| compound | system | method | remark | average bond length for the stretching mode [angstrom] |
|---|---|---|---|---|
| AlN(10-10) with 1 ML NH2 atop surface Al and 1 ML H atop surface N (one per site) | band of the Al-N stretch of NH2 bonded to Al (mixed with the motion of the slab's own bonds; one mode per cell) at the reacting site after the step N-H* + HfCl4 → N-HfCl3* + HCl, cell covering 0.9 square nanometres | r²SCAN+rVV10 | the product may have lower forms | 1.820 |
| Ge(100)-(2×1) surface made up of H–Ge–Ge–OH dimers with all OH groups on one side of the row | band of the Ge-O stretch of O bonded to Ge and Mo (mixed with the skeletal bend at Mo bonded to Cl and three O; one mode per cell) at the reacting site after the step O-H* + MoO2Cl2 → O-MoO2Cl* + HCl, cell covering 1.3 square nanometres | DFT-PBEsol | the product may have lower forms | 1.839 |